According to DFT (PBEsol), Zr₅CN₄ (R3̄m, rhombohedral) (+1.6% (101̄0) biaxial strain, out-of-plane dimension fixed) has an average nearest-neighbor distance of 2.291 Å, a shortest C–neighbor distance in the first coordination shell of 2.301 Å and a maximum first-shell bond length around carbon of 2.316 Å. According to DFT (PBEsol), lanthanum scandium aluminum oxide (La₂ScAlO₆) (R3̄, rhombohedral) (+1.6% (0001) biaxial strain, out-of-plane dimension fixed) has an average nearest-neighbor distance of 2.048 Å, a shortest O–neighbor distance in the first coordination shell of 1.936 Å and a maximum first-shell bond length around oxygen of 2.095 Å. According to DFT (PBEsol), the Cu-Al compound CuAl₅ (P3̄m1, trigonal) (keeping the TiAl₅ lattice) has an average nearest-neighbor distance of 2.743 Å and an average of the 12 shortest interatomic distances from the Cu site of 2.743 Å. According to DFT (LDA), indium aluminum sulfide (InAlS₃) (P6₃/mmc, hexagonal) (keeping the InAlSe₃ lattice) has an average nearest-neighbor distance of 2.541 Å and a mean first-shell distance at the S site of 2.628 Å. According to DFT (PBE), Bi2Al4O9 (Pbam) (+2% uniaxial strain along [010], other dimensions held) has an average nearest-neighbor distance of 1.876 Å, a shortest Bi–neighbor distance in the first coordination shell of 2.176 Å and a maximum first-shell bond length around bismuth of 2.453 Å. At the DFT (PBE) level, a 2D sheet of Ge₂AsP (in-plane εxx = εyy = +4.5%) shows an average nearest-neighbor distance of 2.452 Å, a distance between the outermost atomic planes of 4.866 Å, a shortest As–neighbor distance in the first coordination shell of 2.504 Å and a maximum first-shell bond length around arsenic of 2.558 Å. According to DFT (r2SCAN), the Sc-Ir-Cu-Zn compound Sc₄IrCuZn₂ (R3̄m, rhombohedral) (keeping the Lu₄IrCuZn₂ lattice) has an average nearest-neighbor distance of 2.896 Å and a mean first-shell distance at the Sc site of 3.056 Å. At the DFT (PBEsol) level, PbSnSSe (Pmm2, orthorhombic) (+1.5% [010]/[100] shear strain) shows an average nearest-neighbor distance of 2.861 Å, a shortest S–neighbor distance in the first coordination shell of 2.754 Å and a maximum first-shell bond length around sulfur of 3.252 Å. According to DFT (r2SCAN), HfTi3O8 (C2/m) (+3.6% shear strain between [001] and [010]) has an average nearest-neighbor distance of 1.960 Å, a shortest Hf–neighbor distance in the first coordination shell of 2.047 Å and a maximum first-shell bond length around hafnium of 2.070 Å. At the DFT (PBE) level, potassium cobalt oxide (KCoO₄) (I4₁/a, tetragonal) (keeping the KRuO₄ lattice) shows an average nearest-neighbor distance of 1.843 Å and an average of the 4 shortest interatomic distances from the Co site of 1.638 Å. According to DFT (PBEsol), ScGe (Cmcm) (+1% biaxial strain in the (100) plane, other dimensions held) has an average nearest-neighbor distance of 2.693 Å, a shortest Sc–neighbor distance in the first coordination shell of 2.765 Å and a maximum first-shell bond length around scandium of 3.030 Å. According to DFT (PBEsol), rubidium indium hydride (RbInH₄) (I4̄m2, tetragonal) (remark: doubtful) has an average nearest-neighbor distance of 1.961 Å, an a of 7.063 Å and an average of the 4 shortest interatomic distances from the In site of 1.768 Å.